We ran PBE on Ga4P3Sb in Amm2 and found that its volume is 23.0 Å³ per atom.